Computed values

the gas-phase dissociative electron attachment e⁻ + RuOCl3 → RuCl3⁻ + O | B2GP-PLYP-D3(BJ)//ωB97X-D3(BJ) (remark: not checked against measurements) | 0 K thermochemical threshold energy 0.92 eV
gas-phase reaction AlBr3(NH2Me) → AlBr3 + MeNH2 | PBE0-D3(BJ) (remark: this method missed its lab check) | reaction enthalpy for bond cleavage at 298 K 170.5 kJ/mol | entropy of reaction, ΔS$_{rxn}$ (T = 298 K, P = 1 bar) 157 J/(mol K)
formation of Rh(PF$_{3}$)$_{4}$* and H$_{2}$* from RhH(PF$_{3}$)$_{4}$* and H* on the Si-terminated (011) facet of MnP-type RhSi (b < a < c setting) | harmonic transition-state theory on r2SCAN+rVV10//rev-vdW-DF2 (remark: the same calculation in rev-vdW-DF2 missed its lab check on barriers) | log₁₀(k$_{1}$/s⁻¹), forward step, per site with θ = 1 for each adsorbed reactant, T = 200 °C 7.6 | log₁₀(k$_{1}$/s⁻¹), forward step, per site with θ = 1 for each adsorbed reactant, T = 300 °C 8.4 | log₁₀(k$_{1}$/s⁻¹), forward step, per site with θ = 1 for each adsorbed reactant, T = 400 °C 8.9 | log10 of the backward rate constant in site⁻¹ s⁻¹ at 300 °C and unit coverages 2.9
one Ru atom adsorbed on the Cu(110) slab with an applied equibiaxial tensile strain of 3% | DFT (PBEsol) (remark: not checked against measurements; the adatom is metastable, as it's lower once it enters or rearranges the surface) | E$_{d}$ (hopping, easiest direction) 0.402 eV | activation energy for adatom hopping in the second easiest direction 1.856 eV | exchange diffusion barrier with a surface atom 0.356 eV
intermediate in the aqueous cleavage of the Si-N bond of Si(OSiH3)3-NHSiH3 (a cluster model of silicon oxynitride) by H3PO4, 3 further explicit waters, etchant at 1 mol/L, associative path; at this point: adduct | B3LYP-D4/C-PCM | interatomic distance r(Si-N) for the bond to the departing group 2.012 Å
gas-phase dissociative ionization e⁻ + B(CH2tBu)Cl2 → BCl2 + CH2tBu⁺ (rearranged) + 2 e⁻ | ωB97M-V//ωB97X-D3(BJ) (remark: not checked against measurements) | 0 K thermochemical threshold energy 10.85 eV
OH-terminated amorphous SiO$_{2}$ (4.1 OH nm⁻²), trichloro(cyclopentadienyl)hafnium adsorbed on a full inhibitor layer of bis(dimethylamino)dimethylsilane (bound by SiMe2(NMe2)2 + H* → SiC4H12N* + C2H7N; 2.1 per nm²), less one molecule per cell,, 1.45 nm² of surface per supercell | transition-state theory on rev-vdW-DF2//r2SCAN+rVV10 (remark: not checked against measurements; one patch of a glass that a learned potential made; the reference layer relaxed to a lower form; the slab has a lower form; with estimated vibrations) | activation energy of non-dissociative desorption at 250 °C (Arrhenius) 0.55 eV | lg(k$_{des}$/s⁻¹), molecular desorption, T = 150 °C 11.2 | lg(k$_{des}$/s⁻¹), molecular desorption, T = 250 °C 12.4
F on O's site in amorphous In2O3, mean over sites | DD-PBE0 (remark: a learned potential made the glass; not checked against measurements; some sites trap no further electrons; some of its traps are shallow in r2SCAN, and may ionise in a larger cell) | (+1/-1) thermodynamic transition level below the conduction band edge -0.92 eV
substitutional Sn at a site 2.3 Å below the Pt(111) surface | rev-vdW-DF2 (remark: this method missed its lab check on pure metals) | formation energy of substitutional Sn on the Pt site (relative to bulk solid α-Sn and Pt) -1.55 eV | segregation energy ΔE$_{seg}$ referenced to a like site 4.6 Å beneath the surface (negative values favour this site) -0.28 eV
anatase-phase TiO$_{2}$ with 1 Sc substituted for Ti and 1 H inserted interstitially in a cell of 8 formula units, lowest-energy arrangement identified, zero stress, space group Cm (No. 8) | r2SCAN+rVV10 (remark: not checked against measurements) | average Ti–ligand bond length 1.942 Å | minimum Ti bond distance d$_{min}$ 1.876 Å | effective coordination number of Ti 5.8 | max. Ti displacement from ideal site 0.13 Å | average Sc–ligand bond length 2.073 Å | minimum Sc bond distance d$_{min}$ 2.007 Å
gas-phase dissociation La(tBu)Cl2⁻ → La(tBu)Cl + Cl⁻ | ωB97M-V//ωB97X-D3(BJ) (remark: not checked against measurements) | energy change on dissociation at 0 K 2.82 eV
one CO molecule on free-standing monolayer h-BN with a triangular nine-atom hole (six B and three N) whose 9 rim atoms each carry one H, at the maximum of the minimum-energy path through the sheet | r2SCAN+rVV10 | calculated gap between the highest occupied and lowest unoccupied states at Γ for a sheet supercell of 96 atoms 3.05 eV